First-principles data

Crystal & Symmetry & Functional & Result \\
\hline
PdCuAu$_{3}$ & Cm & r²SCAN & mean distance from Cu to its 12 nearest neighbours 2.815 Å; mean distance from Au to its 12 nearest neighbours 2.828 Å \\
Cu$_{2}$Pd$_{8}$Pt & C2/m & r²SCAN & mean distance from Cu to its 12 nearest neighbours 2.697 Å \\
V$_{2}$CuNi$_{5}$ & Cmmm & r²SCAN & mean distance from Cu to its 12 nearest neighbours 2.499 Å \\
Cu$_{3}$Au$_{2}$Sn & C2 & r²SCAN & mean distance from Cu to its 12 nearest neighbours 2.792 Å \\
CoCu$_{5}$Pd$_{3}$ & Imm2 & GGA-PBEsol & mean distance from Cu to its 12 nearest neighbours 2.603 Å \\
Au$_{3}$Cu$_{8}$ & C2/m & r²SCAN & mean distance from Cu to its 12 nearest neighbours 2.651 Å \\
Ti$_{2}$Pt$_{2}$Co$_{3}$Cu & Pm & r²SCAN & mean distance from Cu to its 12 nearest neighbours 2.632 Å; mean distance from Co to its 12 nearest neighbours 2.641 Å \\